DFT results

harmonic transition-state theory on rev-vdW-DF2 run on the reaction Ru(dmbd)* + O* → Ru* + CH3C(CH2)C(CH2)(CH3)O* on Ru(10-11), dmbd: 2,3-dimethylbutadiene (remark: this method missed its lab check on barriers; the saddle is only one stage's, and another may be higher; DFT didn't follow the whole path) finished: log10 k_fwd (s⁻¹ per site, unit coverages) at 200 °C = -16.2, log10 k_fwd (s⁻¹ per site, unit coverages) at 300 °C = -11.3, log10 k_fwd (s⁻¹ per site, unit coverages) at 400 °C = -7.9, log10(k_rev/s⁻¹) at 300 °C, per site at unit coverages = -2.2
HSE06 run on nitrogen substituting for oxygen in amorphous indium gallium zinc oxide (In:Ga:Zn = 1:1:4), at an O site originally bonded to Ga at 1.82 Å, Zn at 1.89 Å, Zn at 1.92 Å (remark: a learned potential made the glass; not checked against measurements, and a related check on crystals missed; one site in one model) finished: energy of reaction of ½N2 with the oxygen vacancy of charge 0 to give a filled site of charge -1 (Fermi level at the bottom of the conduction band, negative if energetically favourable) = 0.75 eV, energy of reaction of ½N2 with the oxygen vacancy of charge +2 to give a filled site of charge -1 (Fermi level at the bottom of the conduction band, negative if energetically favourable) = 0.09 eV
CCSD(T) with measured sublimation enthalpies run on reaction Rh(CH2CHCHCH2)Cp(g) + 1/2 CH3CH(CH3)OH(g) → Rh(s) + CpH(g) + 1/2 CH3C(CH2)OH(g) + CH2CHCHCH2(g) finished: reaction enthalpy at 298 K = 0.53 eV
rev-vdW-DF2 run on bilayer of WSSe (Se-W-S from the bottom) on MoSSe (Se-Mo-S from the bottom) in AbA BaB stacking, sites lettered from the bottom, anions in capitals, strained to a common lattice (remark: not checked against measurements) finished: electrostatic potential offset between vacuum plateaus (top minus bottom) = -1334.4 mV, frequency of the shearing vibration between rigid layers = 18.5 cm-1, out-of-plane rigid-layer mode frequency = 32.0 cm-1
transition-state theory on rev-vdW-DF2//r2SCAN+rVV10 (no better than guessing on published processes) run on bare W(110) versus amorphous Si3N4 with 4.3 NH2 and 4.3 NH per nm², initial uptake of tetrakis(dimethylamido)molybdenum after the inhibitor bis(dimethylamino)dimethylsilane (100 Pa; a full layer wherever it stays), precursor at 10 Pa (remark: this method missed its lab check on sticking probabilities; first steps on ideal surfaces, not a film's selectivity; one patch of a glass that a learned potential made; the reference surface relaxed to a lower form; the slab has a lower form; this approach missed its lab check on selectivity; uptake on W(110) may be too high) finished: log10 uptake rate on W(110) minus log10 uptake rate on Si3N4 at 150 °C = -16.2, log10 uptake rate on W(110) minus log10 uptake rate on Si3N4 at 250 °C = -13.8, log10 uptake rate on W(110) minus log10 uptake rate on Si3N4 at 350 °C = -12.1
PBEsol (partly with r2SCAN force constants) + T-matrix and Boltzmann transport run on monoclinic HfO2, C substituting for O, threefold O site, charge -2, no free-carrier scattering, 1e20 defects/cm³, averaged over directions (remark: the same calculation in r2SCAN missed its lab check on dopants that give free carriers; the defect's scattering is probably a little low; the host's anharmonic force constants fit less well than usual) finished: LTC at room temperature with the defect modelled solely by changes in interatomic force constants = 10.8 W/m-K
LDA run on MoSSe-on-MoSe2 heterobilayer in AbA CaC registry (S-Mo-Se with S at the interface), sites lettered from the bottom, anions in capitals, strained to a common lattice (remark: not checked against measurements) finished: relative stacking energy (AbA BcB set to zero) = 10.06 meV per unit cell, interlayer distance between facing atomic planes = 2.969 Å, electrostatic potential offset between vacuum plateaus (top minus bottom) = 664.7 mV, frequency of the shearing vibration between rigid layers = 20.1 cm-1, out-of-plane rigid-layer mode frequency = 32.2 cm-1
HSE06 on r2SCAN geometries run on amorphous In-Ga oxide (In:Ga = 1:2), Ga atom (bonded to 5 O; 3.68 Å from the defect) at interstitial H (charge -1; as a hydroxyl; nearest metals In at 2.6 Å, In at 2.7 Å, Ga at 2.9 Å, Ga at 3.0 Å and Ga at 3.2 Å) (remark: such values missed their lab check; a learned potential made the glass; metals trap two of the electrons, and in HSE06 such forms are almost never as stable as charge +1; includes a lasting rearrangement of the glass) finished: ⁷¹Ga NMR quadrupolar coupling parameter C_Q = 15.5 MHz